First-principles data

Compound; Symmetry; System; Theory; Remark; Result
α-Al₂O₃; R3̄c; Siᵢ, charge +2, no free-carrier scattering, 1e20 defects/cm³; HSE06 (partly with r2SCAN force constants) + T-matrix and Boltzmann transport; "the same calculation in r2SCAN missed its lab check on dopants that give free carriers; the defect's scattering is probably a little low"; "average inverse phonon lifetime due to defects at 2 THz 3.3 ns⁻¹; average inverse phonon lifetime due to defects at 3 THz 20 ns⁻¹; average inverse phonon lifetime due to defects at 4 THz 100 ns⁻¹; average inverse phonon lifetime due to defects at 6 THz 380 ns⁻¹; average inverse phonon lifetime due to defects at 8 THz 310 ns⁻¹; average inverse phonon lifetime due to defects at 12 THz 280 ns⁻¹"
β-Ga₂O₃; C2/m; Znᵢ, charge +2, no free-carrier scattering, 1e20 defects/cm³; HSE06 (partly with r2SCAN force constants) + T-matrix and Boltzmann transport; "the same calculation in r2SCAN missed its lab check on dopants that give free carriers; the defect's scattering is probably a little low; the longest shear waves are probably too slow"; average inverse phonon lifetime due to defects at 1 THz 1.6 ns⁻¹
monoclinic HfO₂; P2₁/c; Co_Hf, charge -2, 3 unpaired electrons, no free-carrier scattering, 1e20 defects/cm³; PBEsol (partly with r2SCAN force constants) + T-matrix and Boltzmann transport; "the same calculation in r2SCAN missed its lab check on dopants that give free carriers; the defect's scattering is probably a little low; leaves out scattering by the defect's spin or reorientation; the host's anharmonic force constants fit less well than usual"; "average inverse phonon lifetime due to defects at 1.5 THz 5.3 ns⁻¹; average inverse phonon lifetime due to defects at 2 THz 19 ns⁻¹; average inverse phonon lifetime due to defects at 3 THz 56 ns⁻¹; average inverse phonon lifetime due to defects at 4 THz 61 ns⁻¹; average inverse phonon lifetime due to defects at 6 THz 52 ns⁻¹; average inverse phonon lifetime due to defects at 8 THz 78 ns⁻¹"
3C-SiC; F-43m; Au on C's site, charge +1, no free-carrier scattering, 1e20 defects/cm³; r2SCAN + T-matrix and Boltzmann transport; "this method missed its lab check on dopants that give free carriers; the defect's scattering is probably a little low; rough, as its electronic state depends on the k-points"; "average inverse phonon lifetime due to defects at 2 THz 11 ns⁻¹; average inverse phonon lifetime due to defects at 3 THz 1100 ns⁻¹; average inverse phonon lifetime due to defects at 4 THz 68 ns⁻¹; average inverse phonon lifetime due to defects at 6 THz 60 ns⁻¹; average inverse phonon lifetime due to defects at 8 THz 130 ns⁻¹; average inverse phonon lifetime due to defects at 12 THz 140 ns⁻¹"
ZnInGaO₄; R3m; B_Ga, ordered model, charge +2, B relaxed off the site, no free-carrier scattering, 1e20 defects/cm³; r2SCAN + T-matrix and Boltzmann transport; "this method missed its lab check on dopants that give free carriers; the defect's scattering is probably a little low; the real, disordered material conducts heat much less well"; "average inverse phonon lifetime due to defects at 0.5 THz 0.087 ns⁻¹; average inverse phonon lifetime due to defects at 2 THz 42 ns⁻¹"
cubic BAs; F-43m; S on As's site, neutral, 1 unpaired electron, 1e20 defects/cm³; HSE06 (partly with r2SCAN force constants) + T-matrix and Boltzmann transport; "the same calculation in r2SCAN missed its lab check; leaves out scattering by the defect's spin or reorientation; from a small supercell, whose images affect the defect strongly; the force constants are rough"; "average inverse phonon lifetime due to defects at 1.5 THz 0.35 ns⁻¹; average inverse phonon lifetime due to defects at 2 THz 1.1 ns⁻¹; average inverse phonon lifetime due to defects at 3 THz 6.9 ns⁻¹; average inverse phonon lifetime due to defects at 4 THz 27 ns⁻¹; average inverse phonon lifetime due to defects at 6 THz 42 ns⁻¹; average inverse phonon lifetime due to defects at 8 THz 56 ns⁻¹"
cubic ZnTe; -; Sb_Te, charge -1, no free-carrier scattering, 1e20 defects/cm³; r2SCAN + T-matrix and Boltzmann transport; "this method missed its lab check on dopants that give free carriers; the defect's scattering is probably a little low; the change in the bonds probably reaches beyond the atoms calculated"; "average inverse phonon lifetime due to defects at 0.5 THz 0.0050 ns⁻¹; average inverse phonon lifetime due to defects at 1 THz 0.26 ns⁻¹; average inverse phonon lifetime due to defects at 1.5 THz 8.1 ns⁻¹; average inverse phonon lifetime due to defects at 2 THz 6.5 ns⁻¹"
zinc-blende GeSi; F-43m; Ir on Ge's site, ordered model, neutral, 1 unpaired electron, 1e20 defects/cm³; HSE06 (partly with r2SCAN force constants) + T-matrix and Boltzmann transport; "the same calculation in r2SCAN missed its lab check; leaves out scattering by the defect's spin or reorientation; from a small supercell, whose images affect the defect strongly; the real, disordered material conducts heat much less well"; "average inverse phonon lifetime due to defects at 0.5 THz 0.25 ns⁻¹; average inverse phonon lifetime due to defects at 1 THz 8.7 ns⁻¹; average inverse phonon lifetime due to defects at 1.5 THz 410 ns⁻¹; average inverse phonon lifetime due to defects at 2 THz 110 ns⁻¹; average inverse phonon lifetime due to defects at 3 THz 84 ns⁻¹; average inverse phonon lifetime due to defects at 4 THz 71 ns⁻¹"
diamond cubic Si; -; Cuᵢ, neutral, 1 unpaired electron, 1e20 defects/cm³; r2SCAN + T-matrix and Boltzmann transport; "this method missed its lab check; leaves out scattering by the defect's spin or reorientation; sensitive to a small gap between the defect's levels"; "average inverse phonon lifetime due to defects at 1 THz 0.38 ns⁻¹; average inverse phonon lifetime due to defects at 1.5 THz 8.7 ns⁻¹; average inverse phonon lifetime due to defects at 2 THz 580 ns⁻¹; average inverse phonon lifetime due to defects at 3 THz 23 ns⁻¹; average inverse phonon lifetime due to defects at 4 THz 54 ns⁻¹; average inverse phonon lifetime due to defects at 6 THz 69 ns⁻¹"
wurtzite ZnO; P63mc; Pt on Zn's site, charge -1, 1 unpaired electron, Pt relaxed off the site, no free-carrier scattering, 1e20 defects/cm³; r2SCAN + T-matrix and Boltzmann transport; "this method missed its lab check on dopants that give free carriers; the defect's scattering is probably a little low; leaves out scattering by the defect's spin or reorientation; the longest shear waves are probably too slow"; "average inverse phonon lifetime due to defects at 0.5 THz 0.39 ns⁻¹; average inverse phonon lifetime due to defects at 1 THz 170 ns⁻¹"
wurtzite AlN; P6₃mc; Crᵢ, charge +3, 3 unpaired electrons, no free-carrier scattering, 1e20 defects/cm³; HSE06 (partly with r2SCAN force constants) + T-matrix and Boltzmann transport; "the same calculation in r2SCAN missed its lab check on dopants that give free carriers; the defect's scattering is probably a little low; leaves out scattering by the defect's spin or reorientation"; "average inverse phonon lifetime due to defects at 2 THz 1.0 ns⁻¹; average inverse phonon lifetime due to defects at 3 THz 7.2 ns⁻¹; average inverse phonon lifetime due to defects at 4 THz 74 ns⁻¹; average inverse phonon lifetime due to defects at 6 THz 120 ns⁻¹; average inverse phonon lifetime due to defects at 8 THz 170 ns⁻¹; average inverse phonon lifetime due to defects at 12 THz 240 ns⁻¹"
wurtzite GaN; P63mc; interstitial Al, charge +1, no free-carrier scattering, 1e20 defects/cm³; PBEsol (partly with r2SCAN force constants) + T-matrix and Boltzmann transport; "the same calculation in r2SCAN missed its lab check on dopants that give free carriers; the defect's scattering is probably a little low; rough, as an atom is too loosely held to be harmonic"; "average inverse phonon lifetime due to defects at 1 THz 0.44 ns⁻¹; average inverse phonon lifetime due to defects at 1.5 THz 29 ns⁻¹; average inverse phonon lifetime due to defects at 2 THz 45 ns⁻¹; average inverse phonon lifetime due to defects at 3 THz 16 ns⁻¹; average inverse phonon lifetime due to defects at 4 THz 85 ns⁻¹; average inverse phonon lifetime due to defects at 6 THz 100 ns⁻¹"